DFT results

bismuth indium oxide (Bi₁₅InO₂₄) (No. 1), (121̄) facet; r²SCAN; E_surf 0.24 J/m^2
Zr4GeC2 (Cmcm); r²SCAN; mass per unit volume 6.69 g/cm^3; decomposition energy ΔEd (compound minus competing phases) 40 meV atom⁻¹; cohesion energy 6.89 eV atom⁻¹; density of states at the Fermi energy 0.43 per eV per atom
barium oxide (BaO₃) (No. 41); r²SCAN; static permittivity εs in the screened Coulomb potential of a point charge 9.8
neodymium(III) sulfide (Nd₂S₃) (No. 62); derived from a search for surface states (r²SCAN+rVV10) (remark: 4f levels left out); surface band gap as a percentage of the bulk gap at the semi-local level 100 %
platinum tin phosphide (Pt₅SnP) (No. 123); r²SCAN; mass per unit volume 16.79 g/cm^3; decomposition energy ΔEd (compound minus competing phases) 19 meV atom⁻¹; cohesion energy 5.42 eV atom⁻¹; density of states at the Fermi energy 0.33 per eV per atom
iron nickel arsenide (Fe₄Ni₁₅As) (No. 123); r²SCAN; mass per unit volume 8.94 g/cm^3; decomposition energy ΔEd (compound minus competing phases) 16 meV atom⁻¹; cohesion energy 4.69 eV atom⁻¹; density of states at the Fermi energy 0.63 per eV per atom
pyrochlore Lu2Ti2O7 (Fd-3m); r²SCAN; ΔEf -3.60 eV atom⁻¹
scandium(III) selenide (Sc₂Se₃) (No. 70); the study of doping limits (r²SCAN, against HSE06's band edges); n-type doping limit (E_CBM − EF) -0.74 eV; p-type pinning energy relative to the VBM 0.16 eV